| Formula | Space group | Theory | Result |
|---|---|---|---|
| AgRuY4 | F-43m | DFT-r2SCAN | Drude plasma energy ħΩ_p 1.15 eV; Fermi-surface rms average of v_F 1.02 ×10⁵ m/s; ρ_0λ product 41.8 ×10⁻¹⁶ Ω m² |
| PdSbAs2 | C2/m | DFT-r2SCAN | Drude plasma energy ħΩ_p 6.14 eV; Fermi-surface rms average of v_F 9.44 ×10⁵ m/s; ρ_0λ product 13.0 ×10⁻¹⁶ Ω m²; min. plasma freq. 5.22 eV; Drude plasma energy (maximum over directions) 6.69 eV; figure of merit ρλ along the optimal transport axis 11.3 ×10⁻¹⁶ Ω m² |
| Au4LaSb | F-43m | DFT-r2SCAN | Drude plasma energy ħΩ_p 1.38 eV; Fermi-surface rms average of v_F 3.16 ×10⁵ m/s; ρ_0λ product 84.1 ×10⁻¹⁶ Ω m² |
| Mn3Pd2Au6 | C2/m | DFT-r2SCAN | Drude plasma energy ħΩ_p 5.06 eV; Fermi-surface rms average of v_F 7.74 ×10⁵ m/s; ρ_0λ product 16.0 ×10⁻¹⁶ Ω m²; min. plasma freq. 4.76 eV; Drude plasma energy (maximum over directions) 5.47 eV; figure of merit ρλ along the optimal transport axis 15.0 ×10⁻¹⁶ Ω m² |
| AlLa6Te2 | P-62m | r2SCAN+rVV10 | Drude plasma energy ħΩ_p 2.09 eV; Fermi-surface rms average of v_F 2.72 ×10⁵ m/s; ρ_0λ product 32.4 ×10⁻¹⁶ Ω m²; min. plasma freq. 1.63 eV; Drude plasma energy (maximum over directions) 2.81 eV; figure of merit ρλ along the optimal transport axis 18.9 ×10⁻¹⁶ Ω m² |
| Fe5Hf4Sc | P4/mmm | DFT-r2SCAN | Drude plasma energy ħΩ_p 3.89 eV; Fermi-surface rms average of v_F 6.25 ×10⁵ m/s; ρ_0λ product 20.6 ×10⁻¹⁶ Ω m²; min. plasma freq. 3.26 eV; Drude plasma energy (maximum over directions) 4.17 eV; figure of merit ρλ along the optimal transport axis 17.8 ×10⁻¹⁶ Ω m² |
| Sc5ZnSn3 | P63/mcm | DFT-r2SCAN | Drude plasma energy ħΩ_p 2.62 eV; Fermi-surface rms average of v_F 2.89 ×10⁵ m/s; ρ_0λ product 21.6 ×10⁻¹⁶ Ω m²; min. plasma freq. 2.01 eV; Drude plasma energy (maximum over directions) 3.53 eV; figure of merit ρλ along the optimal transport axis 12.2 ×10⁻¹⁶ Ω m² |
| ZnPd12Ni3 | P4/mmm | DFT-r2SCAN | Drude plasma energy ħΩ_p 5.20 eV; Fermi-surface rms average of v_F 3.55 ×10⁵ m/s; ρ_0λ product 8.70 ×10⁻¹⁶ Ω m²; min. plasma freq. 4.91 eV; Drude plasma energy (maximum over directions) 5.34 eV; figure of merit ρλ along the optimal transport axis 7.99 ×10⁻¹⁶ Ω m² |